LiV7As8 in C2/m, no. 12 (double counting: fixed, bands: pbesol, kelvin: 600) was studied in PBEsol+DMFT at 600 K with a fixed double counting, paramagnetic, where its DMFT bandgap Eg in the PM phase equals 0.0 eV, its DMFT long-time local moment along one axis in the paramagnetic state, maximum over sites equals 1.49 μ_B and its largest single-axis instantaneous local moment from dynamical mean-field theory equals 2.28 μ_B. Within PBEsol+DMFT at 600 K with a fixed double counting, paramagnetic, Cr6Ga2GeCN2 in Cmcm, no. 63 is found to have a DMFT bandgap Eg in the PM phase of 0.0 eV, a mass enhancement m*/m from DFT+DMFT of 3.84, a Sommerfeld coefficient γ per formula unit from DMFT of 134.3 mJ/(mol K²), an instantaneous local moment from dynamical mean-field theory of 2.65 μ_B and a DMFT persistent local moment of 1.87 μ_B. VCrCo2Si2 in P21/m, no. 11 (double counting: fixed, bands: r2scan, kelvin: 600) was studied in r2SCAN+DMFT at 600 K with a fixed double counting, paramagnetic, where its DMFT bandgap Eg in the PM phase equals 0.0 eV and its DMFT long-time local moment along one axis in the paramagnetic state, maximum over sites equals 1.07 μ_B. Within PBEsol+DMFT at 600 K with a fixed double counting, paramagnetic, Cu9Co8Se16 in I-42m (double counting: fixed, bands: pbesol, kelvin: 600) is found to have a DMFT bandgap Eg in the PM phase of 0.0 eV, a mass enhancement m*/m from DFT+DMFT of 1.87, a Sommerfeld coefficient γ per formula unit from DMFT of 144.4 mJ/(mol K²), a DMFT long-time local moment along one axis in the paramagnetic state, maximum over sites of 0.94 μ_B and a largest single-axis instantaneous local moment from dynamical mean-field theory of 1.71 μ_B. NaCa6Mn7Te14 in P-3, no. 147 was studied in r2SCAN+DMFT at 600 K with a fixed double counting, paramagnetic, where its DMFT bandgap Eg in the PM phase equals 0.0 eV, its largest single-axis instantaneous local moment from dynamical mean-field theory equals 4.55 μ_B and its DMFT long-time local moment along one axis in the paramagnetic state, maximum over sites equals 4.50 μ_B. Within PBEsol+DMFT at 600 K with a fixed double counting, paramagnetic, V6Fe12Ga5Ge in Cmmm is found to have a DMFT bandgap Eg in the PM phase of 0.0 eV, a mass enhancement m*/m from DFT+DMFT of 1.62, a Sommerfeld coefficient γ per formula unit from DMFT of 62.0 mJ/(mol K²), a largest single-axis instantaneous local moment from dynamical mean-field theory of 1.81 μ_B and a DMFT long-time local moment along one axis in the paramagnetic state, maximum over sites of 0.28 μ_B. YTiRh2H12 in R-3m (double counting: fixed, bands: pbesol, kelvin: 600) was studied in PBEsol+DMFT at 600 K with a fixed double counting, paramagnetic, where its DMFT bandgap Eg in the PM phase equals 0.0 eV, its mass enhancement m*/m from DFT+DMFT equals 1.30, its Sommerfeld coefficient γ per formula unit from DMFT equals 9.1 mJ/(mol K²), its DMFT long-time local moment along one axis in the paramagnetic state, maximum over sites equals 0.30 μ_B and its largest single-axis instantaneous local moment from dynamical mean-field theory equals 1.57 μ_B. Within r2SCAN+DMFT at 600 K with a fixed double counting, paramagnetic, FeNi2 in Immm, no. 71 (double counting: fixed, kelvin: 600) is found to have a DMFT bandgap Eg in the PM phase of 0.0 eV.